DFT-HSE06 gives a near-interface O vacancy in SiO2/4H-SiC(1-100) (layer: amorphous SiO2, distance from interface 1: 1.3 Å, bonded atoms: 2 Si) (remark: one site in one model; this method missed its lab check) an isotropic HFCC (29Si) of the atom with the largest spin population, charge state +1 of -1147.4 MHz.

DFT-HSE06 gives interstitial carbon near the 4H-SiC(0001)/Al2O3 interface (2.8 Å into the amorphous Al2O3 from interface 1, the Si face, (0001), of 4H-SiC against Al2O3, bonded to 1 Al + 2 O at charge +2, bonded to 2 Al + 1 H + 1 O at charge -2) (remark: one site in one model; its rebonding leaves an atom further out short of a bond; the defect moves or rebonds away from this site; this method missed its lab check) an isotropic HFCC (29Si) of the atom with the largest spin population, charge state -1 of -516.1 MHz.

DFT-HSE06 predicts that interstitial Si near the interface of SiO2 on Si(001) (model 3) (a-SiO2, 2.3 Å from interface 1, bonding 2 O + 2 Si (charge +2) / 3 Si (charge -2)) (remark: one site in one model; the defect moves or rebonds away from this site; its depth differs with its charge; this method missed its lab check) has an isotropic HFCC (29Si) of the atom with the largest spin population, charge state +1 of -332.0 MHz.

DFT-HSE06 gives a Si dangling bond (backed by two Si and one Ge, a centre of the Pb family) with added F near the interface of SiO2/Si0.5Ge0.5(001) strained to Si (located in Si0.5Ge0.5, interface 1 at a distance of 0.9 Å) (remark: one site in one model; the passivant doesn't stay bonded at the defect; the defect moves or rebonds away from this site; its rebonding leaves an atom further out short of a bond; this method missed its lab check) an isotropic HFCC (29Si) of the atom with the largest spin population, charge state -1 of -302.0 MHz.

DFT-HSE06 predicts that a Si dangling bond (backed by three Si, a centre of the Pb family) with added O near the interface of SiO2/Si0.75Ge0.25(110) strained to Si (located in Si0.75Ge0.25, interface 2 at a distance of 0.8 Å) (remark: one site in one model; the passivant also bonds to other atoms; the defect moves or rebonds away from this site; this method missed its lab check) has an isotropic HFCC (29Si) of the atom with the largest spin population, charge state 0 of -434.5 MHz.

DFT-HSE06 gives an N vacancy with added H near the Si3N4/Si(001) interface (distance from interface 1 into the amorphous Si3N4: 2.1 Å) (remark: one site in one model; this method missed its lab check) an isotropic HFCC (29Si) of the atom with the largest spin population, charge state +1 of -688.2 MHz.